compound & symmetry & method & electronic permittivity by r2SCAN \\
\hline
YCu$_{2}$ScS$_{4}$ & Pm, No. 6 & r2SCAN & 8.50 \\
SnSiS4 & I-4 & r2SCAN & 5.11 \\
Mg$_{2}$Zn$_{16}$P$_{6}$Se$_{9}$ & F222, No. 22 & r2SCAN & 8.05 \\
ZnGe(BO$_{3}$)$_{2}$ & R$\bar{3}$, No. 148 & r2SCAN & 3.47 \\
cubic double perovskite strontium aluminum tantalate & - & r2SCAN & 4.02 \\
LaCuMgS3 & Cmcm & r2SCAN & 7.31 \\
BiBO$_{3}$ (bismuth orthoborate) & P2$_{1}$/c, No. 14 & r2SCAN & 4.28 \\
Mg$_{5}$Ga$_{6}$SnSe$_{9}$S$_{6}$ & P31m, No. 157 & r2SCAN & 7.06 \\
KNaNb2Te4 & Pnnm & r2SCAN & 13.34 \\
K3TlNbO3F3 & Aem2 & r2SCAN & 3.28 \\
Bi$_{2}$WO$_{6}$ (bismuth tungstate) & Pca2$_{1}$, No. 29 & r2SCAN & 5.68 \\
CaSnI$_{4}$ & P2/m, No. 10 & r2SCAN & 4.47 \\